Simulation summary

Sn4InBa (Immm) by r²SCAN -> average volume per atom 31.0 Å³ per atom
In2CuYb (Cmcm) by r²SCAN -> ρ_calc 8.985 g cm⁻³, average distance from each atom to its closest neighbor 2.775 angstrom, unit cell dimension a 4.367 angstrom, unit cell dimension b 10.64 angstrom, unit-cell parameter c 7.417 angstrom, mean Cu-site bond distance (CN = 9) 2.862 angstrom
SiC (P3m1), +2% axial strain in the [1-100] direction by LDA -> direction-averaged hole mass mh (harmonic mean) 0.653 m0, energy relative to the unstrained structure 5.948 meV atom⁻¹, uniaxial stress (+ tensile, − compressive) 9.362 GPa; vs measured: unstrained SiC (6H, P63mc): hole mass 1 m_e (single overall value)
Sn5Ge10Pb (P3m1) by HSE (remark: doubtful: it includes the strain energy of another functional's geometry) -> formation energy per atom 0.11 eV/atom
SnHgPbS3 (P3m1) by GGA-PBEsol -> ρ_calc 7.444 g cm⁻³, average distance from each atom to its closest neighbor 2.824 angstrom, unit cell dimension a 4.063 angstrom, unit-cell parameter c 9.716 angstrom, mean Hg-site bond distance (CN = 6) 2.780 angstrom
Zr2VSSe5 (Cm) by rev-vdW-DF2 -> formation energy per atom -1.15 eV/atom
SrP (C2/m) by r²SCAN -> ρ_calc 3.133 g cm⁻³, average distance from each atom to its closest neighbor 2.738 angstrom, unit cell dimension a 15.36 angstrom, unit cell dimension b 4.491 angstrom, unit-cell parameter c 7.458 angstrom, angle between the a and c axes of the conventional cell 102.1 °
Mn3Ga (P63/mmc), at 6 GPa by PET-OMat-S (machine-learned potential) (remark: not the ground state) -> average volume per atom 11.4 Å³ per atom
Ni3CuAg6Ru6 (Fmm2), +4.5% shear, axes [001] and [100] by HSEsol -> computed energy band gap 0.00 eV
Ga5InP6 (Pmm2) by GFN1-xTB (tight binding) -> G_VRH 37.00 GPa, modulus of elasticity (Hill average) 94.67 GPa, Poisson's ratio νH in the Hill approximation 0.279, hardness (Vickers, empirical estimate) 5.587 GPa, longitudinal sound speed in the polycrystalline material 5.548 km/s, aggregate shear-wave velocity VS 3.070 km/s
Ni2CoFe5 (I4/mmm), (001)-plane biaxial strain: +2%, cell clamped out of plane by r²SCAN -> electronic density of states near the Fermi level (within about 0.2 eV) 0.579 states/eV per atom, near-EF spin polarization -53.75 %, largest local spin magnetic moment μ_spin 2.887 μ_B
PdNi5Ge3 (Amm2) by GGA-PBEsol -> formation energy per atom -0.37 eV/atom
Sc3CoAu2 (P4/mmm) by MACE-MPA-0 (machine-learned potential) -> average volume per atom 18.2 Å³ per atom
IrS2 (P4_2/mnm) by GGA-PBEsol -> electronic density of states near the Fermi level (within about 0.2 eV) 0.916 states/eV per atom
Ga3B3As4Sb2 (P3m1) by SCAN+rVV10 -> formation energy per atom 0.04 eV/atom
Ca2BaNP (P4/mmm) by r²SCAN -> average volume per atom 24.7 Å³ per atom